Calculated properties

Within HSE06, the iron cobalt nitride Fe6Co2N (space group I4/mmm, tetragonal) is found to have a calculated band gap E_g of 0.00 eV.
Within HSE06, a Pb atom occupying a Sn lattice site (site 1 of 3) in zinc aluminum tin nitride Zn3Al2Sn3N8 (space group Pm, monoclinic) (substitution level 1/6) is found to have a density of states N(E) averaged over approximately E_F ± 0.4 eV of 0.081 states/eV per atom.